{"formula": "rhombohedral Li2CaNiF6", "sg": "R3", "xc": "r²SCAN+U shifted to the HSE06 gap", "real part of the refractive index at 589 nm with the electric field perpendicular to c": 1.47, "refractive index nc at 589 nm": 1.46}
{"formula": "hexagonal Hf4CuGaC2", "sg": "P-6m2", "xc": "r2SCAN", "CIE L*": 70, "CIE a*": 13, "b*": -1, "metric chroma C*ab": 13}
{"formula": "monoclinic Ca2Au2Zn3", "sg": "C2/m", "xc": "r2SCAN", "shortest Au–Zn distance [angstrom]": 2.69, "closest Zn–Zn contact distance [angstrom]": 2.71, "shortest Ca–Au distance [angstrom]": 2.99}
{"formula": "monoclinic BiGaSe3", "sg": "P2_1/m", "xc": "r²SCAN+rVV10", "remark": "elastically unstable", "second-order elastic constant C44 [GPa]": 7.0, "second-order elastic constant C55 [GPa]": 4.2, "second-order elastic constant C66 [GPa]": -3.1, "second-order elastic constant C15 [GPa]": 1.0, "second-order elastic constant C25 [GPa]": -2.6, "second-order elastic constant C35 [GPa]": -0.2}